Computed values

Task: estimate the DFT (r2SCAN) result for InPb₃Zr₅ (P6₃/mcm).
Answer: lattice constant a 8.907 Å and lattice constant c 6.011 Å

Task: estimate the DFT (r2SCAN) result for a neutral gold-site vacancy in AgAu₂Y₃ (P4/mmm) (periodic cell with 24 atoms).
Answer: mean outward shift of the defect site's first shell of neighbours -0.017 Å and largest shift of a host atom 0.125 Å

Q: What does DFT (PBEsol) give for the (001) surface of IrAl2 (Cmcm) (17.8 Å film)?
A: The density of states within about 0.2 eV of the Fermi level is 0.299 states/eV per atom.

Q: What does hybrid DFT (HSE06) give for Mg4Cd3Hg3S2Se8 (Pm)?
A: The onset of strong absorption (10 per μm) is 2.738 eV, the reflectance at 589 nm is 21.40 %, the refractive index at 589 nm is 2.688, the extinction coefficient at 589 nm is 0.278, the refractive index at 193 nm is 2.471 and the extinction coefficient at 193 nm is 1.499.

Q: What does AM05 give for BiCu₂O₃ (P2₁/c) (remark: doubtful: it includes the strain energy of another functional's geometry)?
A: The formation energy is -0.7 eV per atom.

Q: What does DFT (PBEsol) give for the (100) face of Cs₂UO₄ (cesium uranate) (I4/mmm) (8.7 Å thick film)?
A: The electron affinity is 2.2 eV.

Q: What does r2SCAN+SOC give for niobium replacing vanadium (next to 4 Pt and 10 V) in PtV₇ (I4/mmm) (1/28 substitution)?
A: The density of states within about 0.4 eV of the Fermi level is 0.859 states/eV per atom.

Task: estimate the PET-OMAD-S (machine-learned potential) result for Rb2MgClBr3 (Immm).
Answer: lowest optical phonon at the zone centre (negative if imaginary) 38.72 cm⁻¹